First-principles data

* ZnNiPdSr in R3m: MACE-MPA-0 (machine-learned potential) volume per atom 21.4 Å³/atom